formula; symmetry; case; method; result
trigonal Co2TiP2; P-3m1, No. 164; -; r²SCAN; "cell length a 3.593 Å; lattice constant c 5.732 Å"
Ba2CdAsBi; Cmc21; Ge substituting for As, 1 in 6; r²SCAN; "cell length a 4.808 Å; cell length b 17.72 Å; lattice constant c 8.569 Å; average bond length at the dopant site (2 nearest neighbors) 2.777 Å; change in average atomic volume 0.232 %"
rhombohedral InKCl3; R3, No. 146; -; r²SCAN; "cell length a 7.572 Å; lattice constant c 19.15 Å"
tetragonal Zn4S2SeTe; P-4m2, No. 115; O substitutional on S (O_S), 1 in 8; r²SCAN; "cell length a 3.975 Å; lattice constant c 11.04 Å; average bond length at the dopant site (4 nearest neighbors) 2.066 Å; change in average atomic volume -2.834 %"
trigonal W3NbS6Te2; P3m1, No. 156; -; r²SCAN+D3(BJ); "cell length a 3.295 Å; lattice constant c 25.39 Å"
Sr2AuGe3; Fmmm; -; r²SCAN; "cell length a 8.656 Å; cell length b 9.285 Å; lattice constant c 14.95 Å"
rhombohedral AuSr4N2I; R-3m, No. 166; Se substitutional on I (Se_I), 1 in 4; r²SCAN; "cell length a 3.959 Å; lattice constant c 44.67 Å; average bond length at the dopant site (6 nearest neighbors) 3.241 Å; change in average atomic volume -1.592 %"
tetragonal In2AuTi; P4/mmm, No. 123; Ag substitutional on In (Ag_In), 1 in 16; r²SCAN; "cell length a 4.296 Å; lattice constant c 4.119 Å; average bond length at the dopant site (12 nearest neighbors) 2.968 Å; change in average atomic volume -0.655 %"
TiMo3S6Se2; Pm; -; r²SCAN+D3(BJ); "cell length a 5.622 Å; cell length b 3.229 Å; lattice constant c 12.39 Å"
rhombohedral Bi2Sb2Te3; R-3m, No. 166; -; r²SCAN; "cell length a 4.390 Å; lattice constant c 43.28 Å"
Al2GaPAs2; Imm2; -; r²SCAN; "cell length a 3.962 Å; cell length b 11.88 Å; lattice constant c 5.602 Å; crystal density 3.834 g/cm³; average nearest-neighbor distance ⟨d_NN⟩ 2.398 Å; shortest nearest-neighbor distance 2.368 Å"
orthorhombic ZnSiN2; Pna21; Rh substituting for Zn, 1 in 8; r²SCAN; "cell length a 5.251 Å; cell length b 6.288 Å; lattice constant c 5.043 Å; average bond length at the dopant site (4 nearest neighbors) 2.158 Å; change in average atomic volume 1.278 %"